LDA run on 1T-HfS2 [P-3m1, #164], +3% biaxial strain parallel to (0001) finished: calculated band gap = 0.86 eV; vs measured: unstrained HfS2 (P-3m1): band gap 1.96 eV (indirect)